DFT results

TiAlPt10P2 (I4/mmm) / revTPSS (remark: doubtful: it includes the strain energy of another functional's geometry) / energy relative to the composition-weighted average of TiPt5P and AlPt5P in their P4/mmm forms: 0.665 meV/atom